First-principles data

- IGZO [P2/m], N substituting for O next to an O-site vacancy, with its cations ordered, in its lowest form at each charge: HSE06 (remark: a charge isn't stable at this strain; not checked against measurements) formation enthalpy change of the defect in charge state -1 with +2% equibiaxial strain in the (001) plane, Fermi energy at the valence-band edge 38 meV